Calculations on Mn2Pt6Ni [Fmmm] with r2SCAN (remark: not the ground state) yield a net magnetization of 1.11 μB/atom. With PBEsol, we obtain for As substituting for Sn in IrSnSe [P21/c] (1 in 12) a substitution energy of 0.73 eV. With r2SCAN, we obtain for bromine replacing chlorine (BrCl) in KClF6 [R-3, no. 148] (1 out of 4) a lattice parameter a of 7.373 Å, a c-axis lattice parameter of 7.125 Å, a mean dopant–neighbour distance over the 6 closest atoms of 1.881 Å and a ΔV_atom/V_atom of 1.397 %. With HSE03, we obtain for the (10-10) surface of ScRhAs [P-62m] (17.0 Å film) a workfunction of 3.52 eV. Calculations on arsenic replacing phosphorus (AsP) in niobium nickel phosphide Nb5Ni4P4 [P-1, no. 2] (1 out of 8) with r2SCAN yield a lattice parameter a of 3.529 Å, a cell parameter along the b axis of 7.266 Å, a c-axis lattice parameter of 7.255 Å, a mean dopant–neighbour distance over the 3 closest atoms of 2.295 Å and a ΔV_atom/V_atom of 1.114 %. Calculations on neutral antisite selenium on the nickel sublattice (SeNi) (10-fold site) in a sheet of nickel aluminum selenide Ni5AlSe2 (supercell size: 32 atoms) with PBEsol (remark: doubtful) yield a workfunction of 4.64 eV. With LDA, we obtain for LiSeAsS [Cm, no. 8] (remark: doubtful: it includes the strain energy of another functional's geometry) a formation energy per atom of -0.68 eV atom⁻¹. With HSE06, we obtain for gallium replacing tin (GaSn) (site 5 of 7) in Ni6Sn7Bi intermetallic [Pm, no. 6] (1 out of 14) a substitution energy of 0.05 eV. Calculations on the (100) surface of KNaNbOF5 [P4/nmm] (11.9 Å film) with HLE16 yield a computed band gap Eg of 3.97 eV. With HSE06, we obtain for the magnesium cadmium mercury selenide MgCd3Hg4Se8 [C2, no. 5] a computed band gap Eg of 1.72 eV. Calculations on RhLaGeO [P4/nmm, no. 129] with GAM (remark: doubtful: it includes the strain energy of another functional's geometry) yield a formation energy per atom of -1.65 eV atom⁻¹. With SG4, we obtain for a (110)-oriented slab of TiTaMoIr intermetallic (t ≈ 9 Å, outermost Ir atoms replaced with Rh) a workfunction of 4.52 eV. With HISS+SOC, we obtain for the (100) surface of Rb2MgCl2I2 [I4/mmm] (7.6 Å film) a computed direct band gap of 4.190 eV. With PET-OMat-S (machine-learned potential), we obtain for SnCu2S2Se [Cmc21, no. 36] an average volume per atom of 21.6 Å³/atom. With TM, we obtain for tantalum replacing scandium (TaSc) in scandium telluride ScTe [P63/mmc, no. 194] (1 out of 16) a mean density of states in a window of roughly ±0.4 eV centred on EF of 0.691 states/eV per atom. Calculations on a free-standing 2D crystal of hafnium zirconium tin sulfide Hf2ZrSn2S10 [Cm, no. 8] (1L) with HSE06+D3(BJ) yield a computed band gap Eg of 1.71 eV. Calculations on Pd4Ca2Ge3Si [P-4m2, no. 115] with r²SCAN+SOC yield a mean density of states in a window of roughly ±0.4 eV centred on EF of 0.431 states/eV per atom. Calculations on the zirconium titanium tungsten nitride ZrTi2WN2 [Amm2, no. 38] with r2SCAN yield a formation energy per atom of -1.11 eV atom⁻¹. With r2SCAN, we obtain for the (11-20) surface of FrZnBi intermetallic [P-6m2, no. 187] (9.4 Å slab) an IP of 3.43 eV. Calculations on a neutral hydrogen interstitial defect (H_i) in YSb4Te7 [P-3m1, no. 164] (supercell size: 36 atoms) with MS0 yield a mean density of states in a window of roughly ±0.4 eV centred on EF of 0.324 states/eV per atom. Calculations on a neutral vacant tungsten site (VW) in a sheet of WTaS3Se (pure-element reservoirs, 36-atom supercell) with MACE-MPA-0 (machine-learned potential) yield an E_form of 3.73 eV. With HSE06, we obtain for the (11-20) surface of titanium tantalum aluminum nitride TiTaAlN [P-6m2, no. 187] (4.5 Å slab) (remark: doubtful: it includes the strain energy of another functional's geometry) a surface energy γ of 2.32 J/m^2. With PET-OMat-S (machine-learned potential), we obtain for cadmium replacing silver (CdAg) in Ti8Co3Ag intermetallic [P4/mmm, no. 123] (1 out of 4) a substitution energy of 0.03 eV. With v2-sregTM, we obtain for a neutral vacant phosphorus site (VP) (site 3 of 4) in ordered AlP0.75As0.25 [Amm2, no. 38] (supercell size: 32 atoms) (remark: doubtful: the k-mesh, or the interpolation on it, may be too coarse) a net magnetic moment of the simulation cell (spin only) of 1.04 μB and a highest spin moment of any atom of 0.067 μB. With OFR2, we obtain for the vanadium ruthenium silicide V5Ru6Si [Cmmm, no. 65] a mean density of states in a window of roughly ±0.4 eV centred on EF of 1.056 states/eV per atom. Calculations on the (101) surface of ZrV2Ga4 intermetallic [I4/mmm, no. 139] (8.0 Å slab) with PBEsol yield a workfunction of 4.63 eV. With r²SCAN+SOC, we obtain for a neutral Ba vacancy in BaAl2Sn2 [P4/nmm] (30-atom cell, from the pure elements) (remark: doubtful: it includes the strain energy of another functional's geometry) an E_form of 2.71 eV. Calculations on RbK5AsBi [P-6m2] with MACE-MPA-0 (machine-learned potential) yield a Debye temperature derived from elastic moduli of 127.2 K. With OFR2, we obtain for cadmium replacing silicon (CdSi) in Cr3Si-type Mo3Si (doped with 12.5% cadmium) a mean density of states in a window of roughly ±0.4 eV centred on EF of 0.490 states/eV per atom. Calculations on Hg substituting for Al in Ta2AuAl [P4/mmm] (1 in 8) with r2SCAN yield a mean density of states in a window of roughly ±0.4 eV centred on EF of 0.522 states/eV per atom. With TM, we obtain for the scandium bismuth telluride Sc2BiTe [C2/m, no. 12] a computed band gap Eg of 0.00 eV. With r²SCAN+rVV10, we obtain for platinum replacing palladium (PtPd) (12-fold site) in palladium silver selenide Pd5AgSe [P4/mmm, no. 123] (1 out of 20) a substitution energy of 0.13 eV.